First-principles data

Formula  Space group  System  Functional  Remark  Result
Cl_Si at the Σ11 (113)[1$\bar{1}$0] symmetric tilt grain boundary in CaF2-type CoSi$_{2}$  -  A = 0.94 nm² per solute  RPBE  not checked against measurements; the fracture surfaces are metastable  change in ideal work of separation per segregant atom, Rice-Wang thermodynamic model, segregant at its most favourable site on either fracture surface (negative if embrittling) -3.35 eV
amorphous InGaZnO$_{4}$ quenched at 270 K/ps  -  Zn atom (bonded to 5 O; 3.85 Å from the defect) at an O vacancy (charge 0; the missing O was bonded to 2 In and 1 Zn; nearest metals Zn at 1.7 Å, In at 1.8 Å, In at 2.3 Å, Ga at 3.2 Å and Ga at 3.2 Å)  r2SCAN  such values missed their lab check; a learned potential made the glass  electric quadrupole interaction constant C_Q(⁶⁷Zn) 34.4 MHz; η$_{Q}$ 0.28
SrAlSi  P$\bar{6}$m2  -  PBEsol  -  unit-cell edge length a 4.241 Å; unit-cell edge length c 4.640 Å
reaction TiCpCl3* + H* → TiCpCl2* + HCl* on Al-terminated Al3Ti(110)  -  -  harmonic transition-state theory on rev-vdW-DF2  this method missed its lab check on barriers; only an estimate, as no saddle converged  log10 of the forward reaction rate per site in s⁻¹ at unit coverages and 200 °C 4.2; log10 of the forward reaction rate per site in s⁻¹ at unit coverages and 300 °C 5.7; log10 of the forward reaction rate per site in s⁻¹ at unit coverages and 400 °C 6.7; log10 of the reverse reaction rate per site in s⁻¹ at unit coverages and 300 °C 8.9
zircon-type hafnium(IV) silicate  -  hydrogen–hydrogen complex (H$_{\mathrm{i}}$–H$_{\mathrm{i}}$), charge -2, atom: Si with 2 H at 1.57 Å and 4 O at 1.73 to 1.76 Å, 1.6 Å from the defect  HSE06 ΔSCF on r2SCAN geometries  such values missed their lab check; the frozen core may make Si's shifts 10 to 20% too large  Si 2p core-level shift (CLS) referenced to the ideal bulk crystal -1.67 eV
V–I pair (neutral atoms, isolated)  -  most stable electronic state found, plus sign indicates excess positive charge on the I side  scalar-relativistic r2SCAN  -  μ at 1.3 Å separation 0.06 D; μ at 1.4 Å separation -1.12 D; μ at 1.5 Å separation -1.81 D; μ at 1.6 Å separation -2.04 D; μ at 1.8 Å separation -2.23 D; μ at 2 Å separation -2.48 D
CaCu$_{5}$  P6/mmm  relaxed using the r2SCAN functional  LAK + Boltzmann transport with a constant mean free path  not checked against measurements  Δρ$_{⊥}$/ρ$_{0}$ (orbital, averaged over three axes, Bλ = 100 T·nm) 3.1 %; Δρ$_{⊥}$/ρ$_{0}$ (orbital, averaged over three axes, Bλ = 1000 T·nm) 56 %; relative resistivity change from orbital motion in a longitudinal magnetic field, averaged over three axes at Bℓ = 100 T nm 1.5 %; relative resistivity change from orbital motion in a longitudinal magnetic field, averaged over three axes at Bℓ = 1000 T nm 23 %
CH$_{2}$CH$_{2}$OH on Mo(110) with 10.7 preadsorbed F atoms per nm²  -  in-plane cell area 1.12 nm²  r2SCAN+rVV10//rev-vdW-DF2  the same calculation in rev-vdW-DF2 missed its lab check on clean surfaces; the layer has a lower arrangement that the search missed  formation energy relative to CH$_{4}$(g), H$_{2}$O(g) and H$_{2}$(g) 1.03 eV; change in E$_{ads}$ with respect to the pristine surface (positive = less strongly bound) 0.12 eV
ZrO$_{2}$ with the monoclinic P21/c structure, Y acceptors on 12.5% of the cation sublattice, O-site vacancies (3.12%) providing charge compensation  -  film constrained in plane to the (001) net of the polar phase, biaxially strained by +2%, own lowest-energy orientation, alloy modeled by one Zr$_{28}$Y$_{4}$O$_{62}$ SQS  HSE06 on r2SCAN+rVV10 geometries  not checked against measurements  theoretical band-gap energy (counting any defect levels) 5.06 eV
amorphous In-Ga-Zn oxide (In:Ga:Zn = 1:3:6)  -  O atom (bonded to 1 Ga and 3 Zn; 2.96 Å from the defect) at an O vacancy holding one H (charge -1; as H on metal; the missing O was bonded to 1 In, 1 Ga and 1 Zn; nearest metals Ga at 2.1 Å, Zn at 2.3 Å, Zn at 3.1 Å, In at 3.4 Å and Zn at 3.5 Å)  r2SCAN  such values missed their lab check; a learned potential made the glass; it may ionize in a larger cell; metals trap two of the electrons, and in HSE06 such forms are almost never as stable as charge +1  C_Q (e²qQ/h) of ¹⁷O -1.58 MHz; η$_{Q}$ 0.14
a-Si$_{3}$N$_{4}$ with an areal density of 4.3 per nm² for NH$_{2}$ and 4.3 per nm² for NH  -  MoCl5 adsorbed on a full inhibitor layer of acetylacetone (enol) (bound by Hacac + NH2* → C5H7O2* + NH3; 3.4 per nm²), less one molecule per cell,, A = 1.16 nm² per cell  optB88-vdW//r2SCAN+rVV10  not checked against measurements; one patch of a glass that a learned potential made; the slab has a lower form  energy of molecular adsorption, with negative values meaning bound -1.60 eV
Si(100)-(2×1), with one OH and one H on each dimer, and every OH on the same side of the row  -  O atom (in a molecule with no bond to the surface; bonded to H and C; accepting an H bond from O, donating an H bond to O) of intact adsorbed MeOH, coverage 0.85 per nm²  PBEsol ΔSCF on r2SCAN+rVV10 geometries  -  O 1s core ionization energy (relative to the vacuum level of the surface with no adsorbate, calibrated using one experimental peak) 537.40 eV